Simulation summary

When ScCp3 adsorbed on α-cristobalite SiO2(101) with 4.9 single silanols per nm² (intact molecule, surface coverage 0.61 nm^-2) is calculated with ωB97M-V//r²SCAN+rVV10 (remark: the same calculation in r2SCAN+rVV10 missed its lab check; partly dissociated, with a bond stretched by over 18%), the ΔE_ads (negative means binding) is -1.28 eV.
We ran RPBE//r²SCAN+rVV10 on the etch step *MoO + *F → MoOF(g) (the Mo is an adatom, and takes F from the terrace) on Mo(110) whose terrace holds 3.6 F atoms per nm² (surface unit cell of 1.12 nm²) (remark: not checked against measurements; the open-shell product is less sure) and found that its reaction energy to the separated products is 3.67 eV, its ΔE_des of the gaseous product is 4.04 eV and its desorption energy of the gaseous product from its lowest adsorbed form found is 4.49 eV.
We ran scalar-relativistic LDA on a pair of neutral Y and Cs atoms in vacuum (lowest electronic state found, unrestricted calculation) (remark: unlike r2SCAN's) and found that its Nα − Nβ at R = 0.6 Å is 2, its Nα − Nβ at R = 1.1 Å is 0.00, its Nα − Nβ at R = 1.4 Å is 2, its Nα − Nβ at R = 1.5 Å is 2 and its Nα − Nβ at R = 1.6 Å is 2.
We ran PBE0-D3(BJ)/SMD//B3LYP-D4 on the aqueous cleavage of the B-N bond of B(NH2)(OH)-NHB(NH2)2 (a cluster model of boron nitride) by acid hydrolysis with H3O⁺ (3 additional explicit H₂O, etchant at 1 mol L⁻¹, associative reaction path) (remark: this method missed its lab check; probably overstates the barrier, as another protonated group would leave first) and found that its activation free energy at 25 °C (largest rise from the reactants or any earlier minimum) is 38.7 kJ/mol and its log₁₀(k_TST/s⁻¹) per bond (25 °C, [etchant] = 1 M) is 6.0.